Calculated properties

1. cobalt metal (space group No. 194), ledge along [0001] on the (10-10)-oriented surface, one-layer step derived from non-reconstructed vicinal (6-1-50), 13.5 Å terraces capped by a narrowly spaced plane pair, second most energetically favorable edge termination at the PBEsol level, its lowest-coordination site being Co with 5 nearest neighbors: RPBE on rescaled PBEsol geometries (remark: the same calculation in r2SCAN+rVV10 missed its lab check) E<sub>step</sub> per period along the step 902 meV, step line energy 221.9 meV/Å